First-principles data

HSE06 on r2SCAN geometries predicts that an In atom (bonded to 6 O; 2.96 Å from the defect) at interstitial H (charge -1; as a hydroxyl; nearest metals Ga at 2.3 Å, Zn at 2.5 Å, Zn at 2.6 Å, In at 3.0 Å and Zn at 3.1 Å) in amorphous phase of InGaZnO4 (3 K/ps quench) (remark: such values missed their lab check, which had only other elements; a learned potential made the glass; it may ionize in a larger cell; metals trap two of the electrons, and in HSE06 such forms are almost never as stable as charge +1) has a quadrupole coupling constant C_Q of ¹¹⁵In of -260 MHz.